DFT results

At the SevenNet-l3i5 (machine-learned potential) level, GaVC2 in P63mc shows a V/N of 12.1 A^3/atom.

According to r2SCAN, MgSiP₂ in P3m1, trigonal has a theoretical density of 2.233 g cm⁻³, an average nearest-neighbor distance of 2.269 Å, an a of 3.857 Å, a lattice constant c of 6.597 Å and a mean distance d_avg of the 4 nearest atoms from the P site of 2.402 Å. Experiment gives MgSiP2 (chalcopyrite, I-42d) a density of 2.29 g/cm³ (from lattice constants).

At the HSE06@PBE level, PbSb₂O₆ in P3̄1m, trigonal shows a calculated smallest direct gap of 3.534 eV.

At the PBEsol level, Mg₂ZnO₃ in P3̄m1, trigonal (-1% (112̄0) biaxial strain) shows an out-of-plane strain normal to (112̄0) of 0.608 %.

According to LDA, Y₂ScNb in Pmm2, orthorhombic has an a of 3.211 Å, a unit cell dimension b of 5.132 Å, a lattice constant c of 5.755 Å, a theoretical density of 5.527 g cm⁻³ and an average nearest-neighbor distance of 3.152 Å.

At the SevenNet-l3i5 (machine-learned potential) level, Ni₂NCl in P4₂, tetragonal shows a compression modulus of 105 GPa.

At the PET-MAD-S 1.6 (machine-learned potential) level, AgSbS₂ in R3̄, rhombohedral (remark: without LO-TO splitting) shows a highest phonon wavenumber at q = 0 (without LO–TO splitting) of 341 cm^-1.

At the r2SCAN level, Ir₄Cd in R3̄m, rhombohedral (+0.75% (0001) biaxial strain) shows an electronic density of states near the Fermi level (within about 0.2 eV) of 0.891 states/eV per atom, a ΔE vs. the undeformed cell of 3.160 meV atom⁻¹ and a mean in-plane stress σ_∥ (positive = tensile) of 4.409 GPa.

According to MACE-MPA-0 (machine-learned potential), CsMnI₃ in P6₃/mmc, hexagonal (+2.4% [11̄00]/[0001] shear strain) has a ΔE vs. the undeformed cell of 0.119 meV atom⁻¹ and a shear stress of 0.040 GPa.

At the PBEsol level, YAl₃O₆ in R3, rhombohedral (+2.4% [0001] uniaxial strain) shows a V/N of 9.8 A^3/atom.

According to rev-vdW-DF2, GeSiCSn in P3m1, trigonal has a heat of formation of 0.56 eV per atom.

At the SevenNet-0 (machine-learned potential) level, Bi₄AsO₄I in C2/m, monoclinic (uniaxial [001] strain of +1.5%, laterally clamped) shows a ΔE vs. the undeformed cell of 0.956 meV atom⁻¹ and a stress along the uniaxial loading direction (positive for tension) of 0.961 GPa.

At the r2SCAN level, TiTaRu₂ in P4/mmm, tetragonal (remark: without LO-TO splitting) shows a highest phonon wavenumber at q = 0 (without LO–TO splitting) of 279 cm^-1.

At the RPBE level, ordered LiTa₀.₅Nb₀.₅O₃ in R3̄, rhombohedral (under an applied pressure of 8 GPa) shows a calculated smallest direct gap of 3.207 eV.

At the r2SCAN+rVV10 level, ordered NaTa₀.₅Nb₀.₅O₃ in R3̄, rhombohedral (-1% [0001] uniaxial strain) (remark: doubtful) shows a m_e* of 0.50 mₑ.

At the Stillinger-Weber (force field) level, ordered Cd₀.₇₅Zn₀.₂₅Se in P2₁, monoclinic (+0.5% [001] uniaxial strain) shows a ΔE vs. the undeformed cell of 0.163 meV atom⁻¹ and a stress along the uniaxial loading direction (positive for tension) of 0.390 GPa.

At the PET-OMat-S (machine-learned potential) level, GdY in R-3m (remark: not the ground state) shows a heat of formation of 0.02 eV per atom.

At the PBEsol level, ordered In₀.₅Ga₀.₅P₀.₅Sb₀.₅ in Pmn2₁, orthorhombic (in the unit cell of InGaAsSb) (remark: doubtful) shows an electronic density of states near the Fermi level (within about 0.2 eV) of 0.034 states/eV per atom.

According to GW (G₀W₀@PBE), HfPtSi in F4̄3m, cubic (+3% [001] uniaxial strain) has a calculated smallest direct gap of 2.203 eV.

According to HSE06+D3(BJ), InGaSbAs in P3m1 (remark: doubtful: the step to a band edge, which was taken from another method's bands, may not hold here) has a calculated band gap of 0.00 eV.

According to PBEsol, SiO₂ in P6₂22, hexagonal (+1% [0001] uniaxial strain) has a ΔE vs. the undeformed cell of 0.411 meV atom⁻¹ and a stress along the uniaxial loading direction (positive for tension) of 0.967 GPa.

At the PBE level, LiSb₂NbO₆ in P4mm, tetragonal shows a calculated band gap of 0.56 eV.

According to r2SCAN0, rutile (TiO₂) has a calculated band gap of 4.51 eV. Experiment gives it a band gap of 3.0 eV (rutile, bulk).

According to PBE, HfGeO₄ in Cmmm, orthorhombic has a heat of formation of -2.45 eV per atom.